{"formula": "Si self-diffusion along the Σ3 (112)[1-10] symmetric tilt grain boundary in diamond-cubic Si", "case": "charge state of the defect: 0", "xc": "DFT (PBEsol)", "remark": "not checked against measurements", "E_m(V_Si) along [1-10] [eV]": 0.88, "E_m(V_Si) along [11-1] [eV]": 1.44, "E_m(Si_i) along [1-10], self-interstitial [eV]": 0.41}